[collision-limit rate theory on CCSD(T)//ωB97X-D3(BJ)] gas-phase ligand exchange MgCp2 + Al(CH3)3 → Mg(CH3)Cp + Al(CH3)2Cp (remark: not checked against measurements; no saddle was found, and the real rate may be far lower; one step's saddle wasn't found in DFT): log10 of an upper bound on the high-pressure-limit rate coefficient in cm³ molecule⁻¹ s⁻¹ at 100 °C = -21.9, log10 of an upper bound on the high-pressure-limit rate coefficient in cm³ molecule⁻¹ s⁻¹ at 200 °C = -19.1, log10 of an upper bound on the high-pressure-limit rate coefficient in cm³ molecule⁻¹ s⁻¹ at 300 °C = -17.2, log10 of an upper bound on the high-pressure-limit rate coefficient in cm³ molecule⁻¹ s⁻¹ at 400 °C = -15.9
[collision-limit rate theory on ωB97M-V//ωB97X-D3(BJ)] exchange reaction TaHBr4(g) + BH3(g) → TaH2Br3(g) + BH2Br(g) (remark: not checked against measurements; no saddle was found, and the real rate may be far lower): log10 of an upper bound on the high-pressure-limit rate coefficient in cm³ molecule⁻¹ s⁻¹ at 100 °C = -15.4, log10 of an upper bound on the high-pressure-limit rate coefficient in cm³ molecule⁻¹ s⁻¹ at 200 °C = -13.9, log10 of an upper bound on the high-pressure-limit rate coefficient in cm³ molecule⁻¹ s⁻¹ at 300 °C = -12.8, log10 of an upper bound on the high-pressure-limit rate coefficient in cm³ molecule⁻¹ s⁻¹ at 400 °C = -12.1
[collision-limit rate theory on PW6B95-D3(BJ)//ωB97X-D3(BJ)] the gas-phase protolysis NiHCl + H2 → NiH2 + HCl (remark: the same calculation in ωB97M-V missed its lab check on rates; no saddle was found, and the real rate may be far lower; a ground state's spin is unsure; one step's saddle wasn't found in DFT): log10 of an upper bound on the high-pressure-limit rate coefficient in cm³ molecule⁻¹ s⁻¹ at 100 °C = -28.4, log10 of an upper bound on the high-pressure-limit rate coefficient in cm³ molecule⁻¹ s⁻¹ at 200 °C = -24.2, log10 of an upper bound on the high-pressure-limit rate coefficient in cm³ molecule⁻¹ s⁻¹ at 300 °C = -21.5, log10 of an upper bound on the high-pressure-limit rate coefficient in cm³ molecule⁻¹ s⁻¹ at 400 °C = -19.6
[collision-limit rate theory on PBE0-D3(BJ)//ωB97X-D3(BJ)] gas-phase ligand exchange Rh(hfac)(CO)2 + SiH3N(CH3)2 → Rh(N(CH3)2)(CO)2 + SiH3OC(CF3)(CHC(CF3)(O)), hfac: hexafluoroacetylacetonate (remark: not checked against measurements; no saddle was found, and the real rate may be far lower): log10 of an upper bound on the high-pressure-limit rate coefficient in cm³ molecule⁻¹ s⁻¹ at 100 °C = -28.4, log10 of an upper bound on the high-pressure-limit rate coefficient in cm³ molecule⁻¹ s⁻¹ at 200 °C = -24.1, log10 of an upper bound on the high-pressure-limit rate coefficient in cm³ molecule⁻¹ s⁻¹ at 300 °C = -21.4, log10 of an upper bound on the high-pressure-limit rate coefficient in cm³ molecule⁻¹ s⁻¹ at 400 °C = -19.4
[collision-limit rate theory on PBE0-D3(BJ)//ωB97X-D3(BJ)] the gas-phase ligand exchange PtCl2(CO)2 + Al(N(CH3)2)3 → Pt(N(CH3)2)Cl(CO)2 + Al(N(CH3)2)2Cl (remark: not checked against measurements; no saddle was found, and the real rate may be far lower; one step's saddle wasn't found in DFT; the pair may be trapped as a complex): log10 of an upper bound on the high-pressure-limit rate coefficient in cm³ molecule⁻¹ s⁻¹ at 100 °C = -9.7, log10 of an upper bound on the high-pressure-limit rate coefficient in cm³ molecule⁻¹ s⁻¹ at 200 °C = -9.7, log10 of an upper bound on the high-pressure-limit rate coefficient in cm³ molecule⁻¹ s⁻¹ at 300 °C = -9.7, log10 of an upper bound on the high-pressure-limit rate coefficient in cm³ molecule⁻¹ s⁻¹ at 400 °C = -9.6
[collision theory for hard spheres 5 Å across] insertion channel of the gas-phase SiHCl + NbF5 reaction leading to Nb(SiHClF)F4 (remark: not checked against measurements; no saddle was found, and the real rate may be far lower; may be far slower at low pressure): log10 of an upper bound on the high-pressure-limit rate coefficient in cm³ molecule⁻¹ s⁻¹ at 100 °C = -9.5, log10 of an upper bound on the high-pressure-limit rate coefficient in cm³ molecule⁻¹ s⁻¹ at 200 °C = -9.4, log10 of an upper bound on the high-pressure-limit rate coefficient in cm³ molecule⁻¹ s⁻¹ at 300 °C = -9.4, log10 of an upper bound on the high-pressure-limit rate coefficient in cm³ molecule⁻¹ s⁻¹ at 400 °C = -9.4
[collision-limit rate theory on PBE0-D3(BJ)//ωB97X-D3(BJ)] protonolysis reaction HfH3Cl(g) + H2(g) → HfH4(g) + HCl(g) (remark: the same calculation in ωB97M-V missed its lab check on rates; no saddle was found, and the real rate may be far lower): log10 of an upper bound on the high-pressure-limit rate coefficient in cm³ molecule⁻¹ s⁻¹ at 100 °C = -38.5, log10 of an upper bound on the high-pressure-limit rate coefficient in cm³ molecule⁻¹ s⁻¹ at 200 °C = -32.2, log10 of an upper bound on the high-pressure-limit rate coefficient in cm³ molecule⁻¹ s⁻¹ at 300 °C = -28.2, log10 of an upper bound on the high-pressure-limit rate coefficient in cm³ molecule⁻¹ s⁻¹ at 400 °C = -25.3
[collision-limit rate theory on ωB97M-V//ωB97X-D3(BJ)] the gas-phase ligand exchange Hf(CH3)3Cl + Al(CH3)3 → Hf(CH3)4 + Al(CH3)2Cl (remark: not checked against measurements; no saddle was found, and the real rate may be far lower): log10 of an upper bound on the high-pressure-limit rate coefficient in cm³ molecule⁻¹ s⁻¹ at 100 °C = -15.6, log10 of an upper bound on the high-pressure-limit rate coefficient in cm³ molecule⁻¹ s⁻¹ at 200 °C = -14.3, log10 of an upper bound on the high-pressure-limit rate coefficient in cm³ molecule⁻¹ s⁻¹ at 300 °C = -13.4, log10 of an upper bound on the high-pressure-limit rate coefficient in cm³ molecule⁻¹ s⁻¹ at 400 °C = -12.8